First-principles data

Ti_i in alpha-AlF3 (R-3c) was studied in DD-RSH-CAM, where its distance from the Ti atom to its nearest neighbour, F (charge +3) equals 1.98 Å, its distance from the Ti atom to its nearest neighbour, F (charge +2) equals 2.15 Å, its distance from the Ti atom to its nearest neighbour, F (charge +1) equals 2.21 Å, its distance from the Ti atom to its nearest neighbour, F (charge 0) equals 2.09 Å, its distance from the Ti atom to its nearest neighbour, F (charge -1) equals 2.05 Å and its distance from the Ti atom to its nearest neighbour, F (charge -2) equals 2.07 Å.